Simulation summary

## monoclinic TaAs2(100)/orthorhombic BaPdS2(110)
r²SCAN+rVV10 with HSE06 band edges results
remark: this method failed a lab check: a barrier's change between two metals on one substrate
n-type SBH: 0.0350 eV
p-type SBH: 1.17 eV

## amorphous Ga2Ge2O7/GaN
r²SCAN with hybrid band edges results
remark: a learned potential made the glass; this method failed a lab check: barrier for electrons
CBO (insulator relative to the semiconductor): 1.06 eV